* NpIr2Si2 (space group P4/nmm): HSE06 hybrid DFT (remark: not the ground state) D(E) averaged from about 0.4 eV below to about 0.4 eV above E_F 0.498 states/eV per atom, spin polarization ratio near the Fermi energy 20.88 %, highest spin moment of any atom 3.629 μ_B
* Ti7As2S2 (space group Imm2, No. 44): DFT (PBEsol) D(E) averaged from about 0.4 eV below to about 0.4 eV above E_F 0.647 states/eV per atom
* ZrSe3, Sb substituting for Se (3-fold site) in a sheet, 8.33% Sb: r2SCAN meta-GGA (remark: doubtful: the cells may differ in a second way, such as a distortion that only some of them made, so their differences needn't come from the stated change) D(E) averaged from about 0.4 eV below to about 0.4 eV above E_F 0.219 states/eV per atom
* Ti2MnRh2CuGa2 (space group P-4m2, No. 115), point defect Vac_Cu^0, simulation box of 32 atoms: HSE06 hybrid DFT D(E) averaged from about 0.4 eV below to about 0.4 eV above E_F 0.255 states/eV per atom
* NbPd14Ag (space group P4/mmm, No. 123): HSE06 hybrid DFT D(E) averaged from about 0.4 eV below to about 0.4 eV above E_F 0.658 states/eV per atom
* Y2Ni3TiGe4 (space group C222): MVS D(E) averaged from about 0.4 eV below to about 0.4 eV above E_F 0.451 states/eV per atom
* Ag5In (space group R32, No. 155): HSE12s D(E) averaged from about 0.4 eV below to about 0.4 eV above E_F 0.228 states/eV per atom
* Ta2Mo2S7Te (space group P3m1, No. 156), point defect Vac_S^0 (site 7 of 7), simulation box of 36 atoms: rev-vdW-DF2 D(E) averaged from about 0.4 eV below to about 0.4 eV above E_F 0.447 states/eV per atom
* Zr4BN2 (space group P21/m, No. 11): DFT-LDA D(E) averaged from about 0.4 eV below to about 0.4 eV above E_F 0.454 states/eV per atom
* Sc3Si2 (space group P4/mbm, No. 127), point defect Vac_Sc^0 (4-fold site), simulation box of 30 atoms: HSE06 hybrid DFT D(E) averaged from about 0.4 eV below to about 0.4 eV above E_F 0.598 states/eV per atom
* BaCaCuBiO5 (space group P4mm, No. 99), point defect Cl_O (4-fold site), on 1 of 20 sublattice sites: r2SCAN meta-GGA D(E) averaged from about 0.4 eV below to about 0.4 eV above E_F 0.153 states/eV per atom, spin polarization ratio near the Fermi energy -14.46 %, highest spin moment of any atom 0.471 μ_B
* Co4PdSe8 (space group I-4m2, No. 119), point defect Al_Co, on 1 of 8 sublattice sites: r2SCAN meta-GGA D(E) averaged from about 0.4 eV below to about 0.4 eV above E_F 0.559 states/eV per atom
* Na2TcI6 (space group R-3, No. 148): r2SCAN+rVV10 D(E) averaged from about 0.4 eV below to about 0.4 eV above E_F 0.833 states/eV per atom
* RhAg7 (space group Fm-3m, No. 225), point defect Ag_Rh^0, simulation box of 32 atoms: DFT (PBEsol) D(E) averaged from about 0.4 eV below to about 0.4 eV above E_F 0.365 states/eV per atom
* SrPd2ZnGa (space group I-4m2, No. 119), point defect Vac_Zn^0, simulation box of 25 atoms: OFR2 D(E) averaged from about 0.4 eV below to about 0.4 eV above E_F 0.443 states/eV per atom
* V2Cl3Br3 (space group P-62m, No. 189), point defect Mn_V, on 1 of 6 sublattice sites: rev-vdW-DF2 D(E) averaged from about 0.4 eV below to about 0.4 eV above E_F 0.610 states/eV per atom, spin polarization ratio near the Fermi energy 81.96 %, net magnetic moment of the simulation cell (spin only) 12 μ_B, highest spin moment of any atom 3.411 μ_B